First-principles data

NbW₂Mo, (010) surface slab, about 9 Å thick, orientation given in the ordered crystal's axes, with cobalt in place of the outermost molybdenum / r2SCAN (remark: doubtful) / density of states within about 0.2 eV of the Fermi energy 0.970 states/eV per atom
NiCu₃ (#59) / PBEsol / density of states within about 0.2 eV of the Fermi energy 0.450 states/eV per atom
Pd₂Ni (#12) / LDA / density of states within about 0.2 eV of the Fermi energy 1.677 states/eV per atom / spin polarisation near the Fermi level -61.72 % / highest spin magnetic moment among all atomic sites 0.833 μB
TiMoAl2 (Imm2), (100) surface, 12.2 Å film / r2SCAN / density of states within about 0.2 eV of the Fermi energy 0.700 states/eV per atom
Y₂Ni₃B₆(010) (#65), t_film = 12.9 Å / PBEsol / density of states within about 0.2 eV of the Fermi energy 0.501 states/eV per atom
Mg₂Co₃Ga, (101̄0) surface slab, with a thickness of about 8 Å, orientation given in the ordered crystal's own axes / HSE06 / density of states within about 0.2 eV of the Fermi energy 0.316 states/eV per atom / spin polarisation near the Fermi level 8.84 % / highest spin magnetic moment among all atomic sites 1.960 μB
BaCu₂Al (#59) / PBEsol / density of states within about 0.2 eV of the Fermi energy 0.603 states/eV per atom
Ir2Co (I4/mmm) / r2SCAN / density of states within about 0.2 eV of the Fermi energy 1.083 states/eV per atom / mean carrier speed at the Fermi energy 4.159 10⁵ m/s / spin polarisation near the Fermi level -3.95 % / highest spin magnetic moment among all atomic sites 1.821 μB
YScPd(001) (#62), t_film = 16.6 Å / HSE06 / density of states within about 0.2 eV of the Fermi energy 0.915 states/eV per atom
RuRhAlSi(110) (#216), t_film = 6.2 Å / r2SCAN / density of states within about 0.2 eV of the Fermi energy 0.501 states/eV per atom
CoPt₃Se₈ (#166), atomically thin sheet, N = 2 layers / PBEsol / density of states within about 0.2 eV of the Fermi energy 0.519 states/eV per atom
ZrTa₂N(100) (#129), t_film = 4.9 Å / PBEsol / density of states within about 0.2 eV of the Fermi energy 0.725 states/eV per atom
Zr₃CoNi₂Al₃, (101̄0) surface slab, about 12 Å thick, orientation given in the ordered crystal's axes, with iron in place of the outermost nickel / optB88-vdW / density of states within about 0.2 eV of the Fermi energy 0.965 states/eV per atom / highest spin magnetic moment among all atomic sites 0.001 μB
Hf₂AlN(112̄0) (#166), t_film = 6.3 Å / HSE06 / density of states within about 0.2 eV of the Fermi energy 0.444 states/eV per atom
Mg₇Sn(100) (#139), t_film = 6.7 Å / PBEsol / density of states within about 0.2 eV of the Fermi energy 0.539 states/eV per atom
Hf2TaSe4Te2 (C2/m), sheet, 1 layer / HSE06+D3(BJ) / density of states within about 0.2 eV of the Fermi energy 0.272 states/eV per atom
In₃Se₂S₂(010) (#12), t_film = 5.8 Å / HSE06 / density of states within about 0.2 eV of the Fermi energy 0.201 states/eV per atom
FeCo₄ (#87) / PBEsol / density of states within about 0.2 eV of the Fermi energy 1.032 states/eV per atom / spin polarisation near the Fermi level -72.75 % / highest spin magnetic moment among all atomic sites 2.661 μB
Sc₄Pd₂CuIn(101̄0) (#166), t_film = 4.1 Å / HSE12 / density of states within about 0.2 eV of the Fermi energy 0.605 states/eV per atom
Zr2TaSnSe8 (Pm), sheet, 1 layer / r2SCAN+D3(BJ)-ATM / density of states within about 0.2 eV of the Fermi energy 0.250 states/eV per atom
NiHfAs₂(100) (#129), t_film = 9.5 Å / HISS / density of states within about 0.2 eV of the Fermi energy 0.323 states/eV per atom
Al, (10-11) film, about 11 Å thick, with Co for the outermost Al / r2SCAN / density of states within about 0.2 eV of the Fermi energy 0.434 states/eV per atom
LaCoGeN(100) (#129), t_film = 5.7 Å / r2SCAN+rVV10 / density of states within about 0.2 eV of the Fermi energy 0.471 states/eV per atom / spin polarisation near the Fermi level -20.12 % / highest spin magnetic moment among all atomic sites 1.612 μB
PbTe₃(100) (#129), t_film = 11.2 Å / optPBE-vdW / density of states within about 0.2 eV of the Fermi energy 0.360 states/eV per atom